With DFT-r2SCAN, we obtain for Pd₅CuSb [#123] a Pd 4d orbital occupancy per atom of 9.4, an EF-referenced center of mass of the occupied Pd 4d partial DOS of -2.64 eV, a Cu 3d orbital occupancy per atom of 9.8, an EF-referenced center of mass of the occupied Cu 3d partial DOS of -1.94 eV, a Sb 5s orbital occupancy per atom of 1.5 and an EF-referenced center of mass of the occupied Sb 5s partial DOS of -10.19 eV. With DFT-r2SCAN, we obtain for Sr2MgPt2Al [Ibam] a DOS(EF) of 0.50 per eV per atom. With r2SCAN+rVV10, we obtain for La₄Zn₃Bi₈ [#121] a CIELAB lightness of 77, a CIELAB a* of 2, a CIELAB b* of -1 and a CIELAB chroma of 2. Calculations on BaAgScSe₃ [#11] with r2SCAN+rVV10 yield a theoretical minimum vertical gap between the valence and conduction bands of 1.00 eV. Calculations on GdCrSO₆ [#163] with r2SCAN+U yield an average volume of gadolinium atoms by Bader partitioning of 14.7 Å^3, an average volume of chromium atoms by Bader partitioning of 7.8 Å^3, an average volume of sulfur atoms by Bader partitioning of 3.8 Å^3 and an average volume of oxygen atoms by Bader partitioning of 12.1 Å^3. Calculations on Hf₂Mn₃Ge [#194] with DFT-r2SCAN yield a formation energy per atom of -0.36 eV per atom. Calculations on LiSrGaN₂ [#12] with DFT-r2SCAN yield an average volume of lithium atoms by Bader partitioning of 3.0 Å^3, an average volume of strontium atoms by Bader partitioning of 17.0 Å^3, an average volume of gallium atoms by Bader partitioning of 10.2 Å^3 and an average volume of nitrogen atoms by Bader partitioning of 17.3 Å^3. With DFT-r2SCAN, we obtain for Au₂ZrSn [#139] a Sn 5p orbital occupancy per atom of 2.9 and an EF-referenced center of mass of the occupied Sn 5p partial DOS of -3.86 eV. Calculations on TlCaZnBr₅ [#15] with r2SCAN+rVV10 yield a barycentre of the filled part of the Br 4p band referenced to the valence band edge Ev of -1.41 eV. With DFT-r2SCAN, we obtain for Mg8In [I4/mmm] an average volume per atom of 22.5 Å³ per atom. With DFT-r2SCAN, we obtain for Pt₂Ga [#51] a B0 of 211 GPa. Calculations on Na3AgGe [Cmcm] with DFT-r2SCAN yield an average volume per atom of 23.3 Å³ per atom. With DFT-HSE06, we obtain for Na3LiAg4Cl8 [R-3m] a theoretical electronic band gap of 4.05 eV. Calculations on C14H9F3N4O [P-1] with r2SCAN+rVV10 shifted to the HSE06 gap yield a refractive index n (λ → ∞) of 1.82, a high-frequency dielectric constant of 3.33, an index of refraction n for 589 nm light of 1.90, an optical anisotropy Δn in the long-wavelength limit of 0.597, a refractive-index anisotropy at 589 nm of 0.711 and a νd of 13. With DFT-HSE06, we obtain for RbTl(SeO₄)₂ [#148] a theoretical electronic band gap of 3.81 eV. Calculations on C32H30Cu2N6O6 [P-1] with r2SCAN+rVV10 yield an elastic tensor component C24 of 1.7 GPa, an elastic tensor component C25 of 1.6 GPa, an elastic tensor component C26 of 6.4 GPa, an elastic tensor component C34 of -2.2 GPa, an elastic tensor component C35 of 9.1 GPa and an elastic tensor component C36 of -3.1 GPa.